DD-PBE0 on HSE06 geometries predicts that a defect pair of a carbon substitutional on aluminum and a chlorine substitutional on oxygen in α-aluminum(III) oxide (charge +1, spin 1/2, about C1 symmetry, nucleus: C with 3 O at 1.35 to 1.41 Å, part of the defect and with the most spin) has an isotropic ¹³C hyperfine coupling a of 620 MHz, an axial ¹³C hyperfine coupling b (A∥ = a + 2b) of 79.3 MHz and a net spin on the atom (in its Voronoi cell) of 0.699 electrons.
HSE06 on r2SCAN geometries gives an O atom (bonded to 2 Ga and 1 Zn; to 3 Ga and 1 Zn without the defect; 3.91 Å from the defect) at interstitial H (charge -1; as a hydroxyl; nearest metals Ga at 2.4 Å, Ga at 2.6 Å, Zn at 2.7 Å, Ga at 2.8 Å and Ga at 2.8 Å) in amorphous gallium zinc oxide with an atomic Ga:Zn ratio of 1:1 (remark: such values missed their lab check; a learned potential made the glass; metals trap two of the electrons) a quadrupole coupling C_Q of ¹⁷O of 5.52 MHz.
r2SCAN+rVV10 gives the band of the Si-Si stretch of SiH2 bonded to two Si (mixed with the motion of the slab's own bonds; Si-Si stretch of SiH2 bonded to Si; one mode per cell) at the reacting site after the step Si2H6(g) → Si2H5* + H* (at the two atoms of one dimer (bare Si and bare Si)) on clean Si(001)-2×1 (2.4 nm² cell) (remark: not checked against measurements; the product may have lower forms) an infrared intensity (per cell, field normal to the surface) of 0.0 km/mol.
r²SCAN gives an O atom (bonded to 2 Ga and 1 Zn; 3.85 Å from the defect) at an O vacancy (charge +2; the missing O was bonded to 2 Ga and 1 Zn; nearest metals Zn at 2.6 Å, Zn at 3.0 Å, Ga at 3.1 Å, Ga at 3.2 Å and Ga at 3.6 Å) in amorphous gallium zinc oxide with an atomic Ga:Zn ratio of 2:1 (remark: such values missed their lab check; a learned potential made the glass) a quadrupole coupling C_Q of ¹⁷O of 5.54 MHz and a field-gradient asymmetry η of 0.30.
ωB97M-V//ωB97X-D3(BJ) predicts that the protolytic elimination of HBr from TaHBr4 + H2 to form TaH2Br3 in the gas phase (remark: this method missed its lab check on activation energies) has an activation enthalpy at 298 K (from separated reactants, singlet path) of 125.2 kJ/mol.
PBEsol ΔSCF on HSE06 geometries gives an O atom (bonded to 2 Si at 1.68 to 1.75 Å and 1 Hf at 2.20 Å; 4.4 Å from the defect's centre; 1.9 Å into the amorphous SiO2 from the SiO2/HfO2 interface nearest the channel's upper face) at an O vacancy (charge +2; 0.6 Å into the amorphous SiO2 from the SiO2/HfO2 interface nearest the channel's upper face) in a stack of HfO2/SiO2/Si(110) (remark: atoms' shifts narrowly missed their lab check; one small model of the interface; includes a wider rearrangement of the stack; a final state kept from drawing electrons into an empty level) a core-level O 1s binding-energy shift (relative to the mean line inside the amorphous SiO2 on the channel's upper face without the defect) of 1.60 eV, an initial-state part of the O 1s shift (relative to the mean line inside the amorphous SiO2 on the channel's upper face without the defect) of 1.98 eV and a final-state (screening) part of the O 1s shift (relative to the mean line inside the amorphous SiO2 on the channel's upper face without the defect) of -0.38 eV.
RPBE//r2SCAN+rVV10 predicts that the reaction N-Ta(NtBu)(NEt2)2* + NH2 → N-Ta(NtBu)(NEt2)(NEtCHMe)* + NH3 (hydrogen abstraction by a radical; following N-H* + Ta(NtBu)(NEt2)3 → N-Ta(NtBu)(NEt2)2* + HNEt2; the grafted Ta is bonded to one N of the surface) on θ-TaN(0001) terminated by a full layer of NH at the sites of the next N layer (surface cell area 0.89 nm²) (remark: not checked against measurements; its electronic state is in doubt) has an activation barrier (from the adsorbed state) of 0.14 eV and a reverse barrier (from the adsorbed products) of 1.10 eV.
r2SCAN+rVV10 predicts that the RP-type layered perovskite Ba4Zr3O10 (I4/mmm phase, (001) film, biaxial strain of 0%) (remark: not checked against measurements) has a strain energy relative to the stress-free cell of 0.0 meV per formula unit and a mean in-plane stress (positive if tensile) of 0.0 GPa.
HSE predicts that a defect pair of a calcium substitutional on yttrium and a zirconium substitutional on yttrium in bixbyite yttrium sesquioxide (charge -1, spin 1/2, on the Y site with 6 O at a mean 2.28 Å and the Y site with 6 O at a mean 2.28 Å, about C1 symmetry, nucleus: Y with 6 O at 2.24 to 2.37 Å, 3.81 Å from the atom with the most spin) (remark: hardly checked against measurements for such a metal; the orbital term is left out, and may be large; the isotropic part lacks core polarization) has a principal ⁸⁹Y hyperfine value (smallest in size) of -9.26 MHz, a principal ⁸⁹Y hyperfine value (middle in size) of -10.4 MHz and a principal ⁸⁹Y hyperfine value (largest in size) of -16.8 MHz.
r2SCAN on r2SCAN+rVV10 geometries gives a free-standing (001) slab of monoclinic (P21/c) HfO2 with 6 cation layers (2×1 lateral cell (53 Å²), no adsorbates, 2 substitutional Nd at Hf sites and 1 V_O, dopants in the subsurface cation layer) (remark: the same calculation in r2SCAN+rVV10 missed its lab check; the doped film is only metastable with the dopants in the middle) a segregation energy from the film's middle (negative if favorable) of -0.310 eV per Nd.
LC-ωPBE-D3(BJ)/SMD//B3LYP-D4 predicts that aqueous Zn-Te scission with HCl as the etching species (Zn(OH)(H2O)2-TeH cluster for ZnTe) (route starting with metal binding of the new group, in 1 M pre-associated etchant with 3 extra explicit solvent waters) (remark: this method missed its lab check; includes the metal's uptake of water; the metal may hold too few waters) has a Gibbs energy of the reactant complex relative to the separated reactants (25 °C) of -56.1 kJ/mol, a Gibbs energy of the first transition state relative to the separated reactants (Zn-Cl forms, 25 °C) of -37.4 kJ/mol, a Gibbs energy of the intermediate relative to the separated reactants (with the bond whole and a new group other than water on the metal, 25 °C) of -75.6 kJ/mol and a Gibbs energy of the product complex relative to the separated reactants (25 °C) of -35.1 kJ/mol.
RPBE//r2SCAN+rVV10 gives the reaction AsH2C(CH3)3(g) + Cl* → AsHC(CH3)3* + HCl(g) (exchange with a surface group; the molecule's H atom bonds to the surface group's Cl atom, and the rest of the molecule stays on the surface) at a surface Ga atom on otherwise clean GaAs(001)-c(4×4)α (a neighbouring As bears H, the dimer is the middle one of its block, 1.28 nm² cell) (remark: not checked against measurements) an adsorption energy before reaction (negative if bound) of -0.11 eV and a reaction energy (from the separated reactants to the separated products) of 0.67 eV.
LAK ΔSCF on r2SCAN geometries gives a metal with a share of the trapped electrons at an O vacancy holding one H (charge -1; with two electrons trapped on metals) in non-crystalline In–Ga–Zn oxide with [In]:[Ga]:[Zn] = 1:1:2 (remark: not checked against measurements; a learned potential made the glass; most sites may ionize in a larger cell; some sites include a lasting rearrangement of the glass; most sites are probably less stable than at charge +1) a scatter (1σ) of the core-level Zn 2p binding-energy shift (over 14 sites where that is Zn) of 0.28 eV.
HSE predicts that interstitial Si in monoclinic HfO2 in P21/c (with the pure elements as reservoirs) (remark: a lower state may be missing; not checked against measurements) has a formation energy with Fermi level at valence band top (charge -2) of 16.02 eV.
HSE predicts that an As vacancy near the interface of HfO2 on In-terminated InAs(001) (5.0 Å into the InAs from interface 1, the upper cation-terminated (001) face of InAs against HfO2, at a site bonded to 4 In) (remark: one site in one model; one charge is only metastable; this method missed its lab check; includes rebonding) has a vertical level above valence band of InAs (charge +2 to +3) of -0.48 eV, a relaxation energy after the vertical transition (charge +2 to +3) of 0.82 eV and a mass-weighted displacement ΔQ between the charge states (+3/+2) of 10.2 amu^½ Å.
LAK with a full core hole on r2SCAN geometries predicts that the O atom (of those within 4 Å) whose 1s level changes most at an O vacancy (charge 0) in non-crystalline In–Ga–Zn oxide with [In]:[Ga]:[Zn] = 5:1:6 (remark: such values missed their lab check; a learned potential made the glass; some sites may ionize in a larger cell; some sites include a lasting rearrangement of the glass) has an onset of the O K-edge absorption (where the cross-section reaches 0.25 Mb, with 1 eV broadening, calibrated to ZnO's measured peak, mean over 26 sites) of 531.59 eV, an onset of the O K-edge absorption (where the cross-section reaches 0.25 Mb, with 1 eV broadening, calibrated to ZnO's measured peak, lowest of 26 sites) of 530.72 eV, an onset of the O K-edge absorption (where the cross-section reaches 0.25 Mb, with 1 eV broadening, calibrated to ZnO's measured peak, highest of 26 sites) of 532.51 eV, a scatter (1σ) of the onset of the O K-edge absorption (over 26 sites) of 0.52 eV, an onset of the O K-edge absorption (where the cross-section reaches 0.25 Mb, with 1 eV broadening, calibrated to ZnO's measured peak, mean over the 3 sites where it's bonded to 1 Ga and 3 Zn) of 532.30 eV and an onset of the O K-edge absorption (where the cross-section reaches 0.25 Mb, with 1 eV broadening, calibrated to ZnO's measured peak, mean over the 3 sites where it's bonded to 2 In, 1 Ga and 1 Zn) of 531.45 eV.
LAK on r2SCAN geometries gives an O atom (bonded to 3 In and 1 Zn; 2.80 Å from the defect) at an O vacancy holding one H (charge -1; as H on metal; the missing O was bonded to 4 In; nearest metals In at 2.1 Å, In at 2.1 Å, In at 2.5 Å, In at 2.6 Å and In at 2.8 Å) in non-crystalline In–Ga–Zn oxide with [In]:[Ga]:[Zn] = 3:1:1 (remark: such values missed their lab check; a learned potential made the glass; it may ionize in a larger cell; metals trap two of the electrons, and in HSE06 such forms are almost never as stable as charge +1) a quadrupole coupling C_Q of ¹⁷O of -1.61 MHz.
GGA-PBEsol predicts that niobium atoms randomly occupying rhodium lattice sites in Rh (elemental rhodium) in Fm-3m, cubic (5.8 for every 100 atomic sites of the perfect crystal) has a typical distance from Nb to the nearest Nb of 3.46 Å, a typical distance from Nb to the nearest Rh of 2.64 Å and a typical distance from Rh to the nearest Rh of 2.65 Å.
r2SCAN+rVV10 gives a rearranged configuration of clean monoclinic ZrO2(001) after HCl adsorption at 8.4 molecules/nm² (surface unit cell of 1.07 nm²) (remark: a rebuilt layer, which a real surface needn't reach) a mean Bader charge before the modification (surface O bonded to 1 H of the added atoms) of -1.27 e, a mean Bader charge after the modification (surface O bonded to 1 H of the added atoms) of -1.30 e, a mean length of the intact back bonds to Zr before the modification (surface O bonded to 1 H of the added atoms) of 2.032 Å and a mean length of the intact back bonds to Zr after the modification (surface O bonded to 1 H of the added atoms) of 2.137 Å.
harmonic transition-state theory on optB88-vdW//rev-vdW-DF2 predicts that Nb(CH3)3Cl2* → Nb(CH2)(CH3)2Cl2* + H* over Si-terminated NbSi2(10-12) in the presence of 3.3 N(CH3)2 per nm² (1.53 nm² surface supercell) (remark: the same calculation in rev-vdW-DF2 missed its lab check on clean surfaces' barriers; the layer rearranges into a higher form than its reference, and a lower one may exist; the search may have missed a lower arrangement of the layer; may be too fast, as any rise to the separated fragments isn't counted) has a log10 of the forward rate constant in s⁻¹ (200 °C) of 9.1, a log10 of the forward rate constant in s⁻¹ (300 °C) of 9.8, a log10 of the forward rate constant in s⁻¹ (400 °C) of 10.3 and a log10 of the reaction probability per collision from the gas (300 °C, if the layer doesn't block it) of -5.9.
B2GP-PLYP-D3(BJ)//ωB97X-D3(BJ) gives gaseous Cr(C6H6)(CO)2 (name: (benzene)dicarbonylchromium) (remark: not checked against measurements; spin-contaminated) an anion vertical detachment energy of 1.17 eV.
ωB97M-V//r2SCAN+rVV10 gives clean beta-phase Si3N4(10-10) substrate after O2 adsorption (adsorbed as the whole molecule, 0.76 per square nanometre) (remark: not checked against measurements; a bond of the surface opens) an adsorption energy (negative if bound) of -3.58 eV.
harmonic transition-state theory on optB88-vdW//rev-vdW-DF2 predicts that the surface reaction HCl* + O* → OH* + Cl* on the Al/Ru-terminated RuAl(110) surface (remark: the same calculation in rev-vdW-DF2 missed its lab check on barriers) has a log10 of the forward rate constant in s⁻¹ (200 °C, per site at unit coverages) of 12.8, a log10 of the forward rate constant in s⁻¹ (300 °C, per site at unit coverages) of 12.7, a log10 of the forward rate constant in s⁻¹ (400 °C, per site at unit coverages) of 12.7 and a log10 of the backward rate constant in s⁻¹ (300 °C, per site at unit coverages) of 5.0.
r2SCAN+rVV10 predicts that a single nickel adatom on aluminum (111) subjected to 3% in-plane biaxial compression has a distance to the nearest Al atom (at its lowest site) of 2.21 Å, a height above the clean surface's outermost atom (at its lowest site) of 1.46 Å, a magnitude of its Hirshfeld spin moment (at its lowest site) of 0.00 μB and an energy in the hcp hollow less that in the fcc hollow of 0.008 eV.